First-principles data

At the r2SCAN level, Ga3Fe5 [Cmmm, #65] shows a ρ of 7.98 g/cm^3, an E_compound − E_competing phases of 27 meV atom⁻¹, an atomization energy per atom of 4.07 eV per atom and a DOS at EF of 0.36 per eV per atom.